First-principles data

Task: estimate the PET-OMAD-S (machine-learned potential) result for Ti₄ZnInO₂ (space group P-6m2) (+1.2% biaxial strain in the (10-10) plane) (remark: without LO-TO splitting).
Answer: maximum zone-center phonon frequency (no LO-TO splitting) 504 1/cm

Task: estimate the PBEsol result for Sc₂SbSe (space group P-6m2) (remark: without LO-TO splitting).
Answer: maximum zone-center phonon frequency (no LO-TO splitting) 271 1/cm